First-principles data

When one Cu adatom at the A step of Ir(111), the step with a square microfacet is calculated with GGA-PBEsol (remark: the same calculation in r2SCAN+rVV10 missed its lab check on barriers), the upper-terrace diffusion barrier (hopping) is 0.166 eV, the diffusion barrier for hopping along the lower step edge is 0.678 eV, the energy barrier for an adatom at the upper step edge to hop down to the lower terrace is 0.219 eV and the EES (hopping), descent saddle relative to terrace saddle is 0.045 eV.

We ran GGA-PBEsol on a single Ru adatom at a type-A step edge (square microfacet) of Ru(0001) with every third edge atom replaced by Bi (remark: the same calculation in r2SCAN+rVV10 missed its lab check on barriers; the adatom is metastable, as it's lower once it enters or rearranges the surface; functionals disagree on its spin; the added element's arrangement is assumed) and found that its upper-terrace diffusion barrier (hopping) is 0.746 eV, its diffusion barrier for hopping along the lower step edge is 1.742 eV, its energy barrier for an adatom at the upper step edge to hop down to the lower terrace is 1.024 eV, its EES (hopping), descent saddle relative to terrace saddle is 0.652 eV, its Eex for descent of the step (from the upper edge) is 0.405 eV and its excess energy of the exchange-descent transition state over the terrace-diffusion transition state is 0.032 eV.

When a single Rh adatom at a B step (with a triangular microfacet), with Zn in every second site of its edge, of Rh(111) is calculated with GGA-PBEsol (remark: the same calculation in r2SCAN+rVV10 missed its lab check on barriers; the adatom is metastable, as it's lower once it enters or rearranges the surface; the added element's arrangement is assumed), the upper-terrace diffusion barrier (hopping) is 0.202 eV, the diffusion barrier for hopping along the lower step edge is 0.615 eV, the energy barrier for an adatom at the upper step edge to hop down to the lower terrace is 1.014 eV, the EES (hopping), descent saddle relative to terrace saddle is 0.784 eV, the Eex for descent of the step (from the upper edge) is 0.363 eV and the excess energy of the exchange-descent transition state over the terrace-diffusion transition state is 0.132 eV.

When an isolated Cu adatom at an Si-alloyed A-type step edge on Cu(111) (Si in alternate edge sites) is calculated with r2SCAN+rVV10 (remark: this method missed its lab check on barriers; the added element's arrangement is assumed), the upper-terrace diffusion barrier (hopping) is 0.098 eV, the diffusion barrier for hopping along the lower step edge is 0.440 eV, the energy barrier for an adatom at the upper step edge to hop down to the lower terrace is 0.312 eV, the EES (hopping), descent saddle relative to terrace saddle is 0.302 eV, the Eex for descent of the step (from the upper edge) is 0.230 eV and the excess energy of the exchange-descent transition state over the terrace-diffusion transition state is 0.220 eV.